[rev-vdW-DF2] SiH3(NMe2) adsorbed on bare RuAl(110), intact molecule, surface coverage 1.00 nm^-2 (remark: at best metastable, as a reacted form is lower in r2SCAN+rVV10): shortest bond from adsorbate N to surface Ru = 2.32 Å
[DFT (LDA)] Ca and Hf co-doped wurtzite GaN (8.33% and 8.33% of cation sites, respectively), relaxed lattice parameters and positions (zero stress), one Ga40Ca4Hf4N48 SQS, no configurational averaging (remark: not checked against measurements): longitudinal sound speed along c at open circuit = 7.01 km/s
[r2SCAN with HSE06 band edges] HfZrO4 [P21], In on Hf's site, an ordered alloy, in the growth that favours it most, with chemical potentials relative to the elements of -2.98 eV for In and -9.21 eV for Hf (remark: not checked against measurements): formation energy with Fermi level at valence band top (charge +1) = 1.16 eV, formation energy with Fermi level at valence band top (charge -1) = 2.77 eV, formation energy with Fermi level in mid gap = -0.08 eV
[DFT-r2SCAN] TaSi2 [P6222], Co migration by the vacancy mechanism, on Ta's site, paired with a vacancy of Ta, rich limits set by the pure elements or spontaneous vacancies, ignoring other compounds (remark: this method missed its lab check; an upper bound; a lower path may be missing; diffusion in real samples may be far faster): activation energy of diffusion with equilibrium vacancies (Ta-rich) = 8.59 eV, activation energy of diffusion with equilibrium vacancies (Si-rich) = 7.21 eV
[DFT-HSE06] monoclinic hafnium(IV) oxide, Hg_Hf, lowest-energy configuration for each charge state (remark: not checked against measurements): lowest principal value of the elastic dipole (positive if it expands the crystal) (charge -2, Fermi level at the valence band top) = 8.7 eV, middle principal value of the elastic dipole (positive if it expands the crystal) (charge -2, Fermi level at the valence band top) = 13.4 eV, highest principal value of the elastic dipole (positive if it expands the crystal) (charge -2, Fermi level at the valence band top) = 20.0 eV
[ωB97M-V/SMD//B3LYP-D4] aqueous reaction of H3PO4 with Si(NHSiH3)2F–NHSiH3 (a molecular model of silicon nitride) to cleave the Si–N linkage, 1 M etchant, 3 more waters treated explicitly, associative channel, distinct from the lowest-lying path found (remark: this method missed its lab check; ωB97M-V's Si-N barriers are far below those from measured etch rates): Gibbs energy barrier at 25 °C (largest rise from the reactants or any minimum reached first) = 50.7 kJ/mol
[DFT-r2SCAN] Ti segregated at the Σ3 (111)[1-10] symmetric tilt grain boundary in fcc Al, areal solute density 1/0.83 nm⁻² (remark: not checked against measurements; may depend on the cell's size): free-surface segregation energy from a substitutional site in bulk Al (negative if bound) (solute left where the cleavage finds it) = 0.43 eV
[DFT-r2SCAN] monoclinic (P21/c) Hf0.5Zr0.5O2 with Gd on 3.12% of the cation sites and Ta on 3.12% of the cation sites, stress-free, one quasi-random Hf15Zr15GdTaO64 cell (remark: not checked against measurements; 4f levels left out): computed band gap (counting any defect levels) = 4.08 eV